Computed values

zinc-blende boron nitride, Cr substitutional on B (CrB), charge 0, spin 3/2, about C2v symmetry, nucleus: B with 4 N at 1.53 to 1.59 Å, 2.55 Å from the atom with the most spin, mean of 4 alike
functional: r2SCAN on HSE06 geometries
remark: in a test radical the isotropic part was over 25% off the all-electron value
isotropic ¹¹B hyperfine coupling a: 4.61 MHz
axial ¹¹B hyperfine coupling b (A∥ = a + 2b): 1.47 MHz